Cs2Al2P2S (C2/m)
functional: EV93
remark: doubtful
CBM effective mass: 0.42 m0